Computed values

Q: What does r2SCAN give for ScCrFeSi2 (I-4m2, no. 119)?
A: The ρ is 4.71 g/cm3, the energy relative to competing phases is 31 meV atom⁻¹, the cohesive energy Ec is 4.79 eV/atom and the density of states at the Fermi level is 0.37 per eV per atom.

Q: What does HSE06 give for MgSnP2 (P4_12_12, no. 92)?
A: The theoretical minimum direct band gap is 2.13 eV.

Task: estimate the HSE06 result for Ag2PdBr2Cl4 (Pnnm, no. 58).
Answer: theoretical minimum direct band gap 0.64 eV

Q: What does HSE06 give for Lu2(CN2)3 (P6/mmm, no. 191)?
A: The theoretical VBM–CBM gap is 3.93 eV.

Q: What does r2SCAN give for Sc3ZnB4 (Pmmm, no. 47)?
A: The G-modulus is 114.3 GPa and the Young's modulus of elasticity is 269 GPa.

Task: estimate the r2SCAN result for Li2BeO2 (P3221).
Answer: theoretical VBM–CBM gap 6.61 eV

Q: What does r²SCAN+rVV10 give for NaYBe4N4 (I4/mcm, no. 140)?
A: The ρ is 3.23 g/cm3, the energy relative to competing phases is 34 meV atom⁻¹ and the cohesive energy Ec is 5.26 eV/atom.

In experiments on Fe3N (P6322), the density is 7.353 g/cm³ (X-ray density).
Q: What does r2SCAN give for ε-Fe3N?
A: The ρ is 7.40 g/cm3, the cohesive energy Ec is 4.69 eV/atom and the density of states at the Fermi level is 0.604 per eV per atom.

Q: What does r2SCAN give for NiPdSi (P4/nmm) (no spin)?
A: The bulk modulus is 201 GPa.

Task: estimate the HSE06 result for Tb2BeS4 (Pm, no. 6) (remark: 4f levels left out).
Answer: theoretical minimum direct band gap 3.02 eV

Experimentally, RbAuF4 (KBrF4 type, I4/mcm) has a density of 5.25 g/cm³ (powder, X-ray density).
Q: What does r2SCAN give for RbAuF4 (Pm-3m, no. 221)?
A: The ρ is 3.70 g/cm3, the energy relative to competing phases is 46 meV atom⁻¹ and the cohesive energy Ec is 3.19 eV/atom.

Task: estimate the HSE06 result for BiTaO4 (Cmc21).
Answer: magnetization M 0.00 μ_B/atom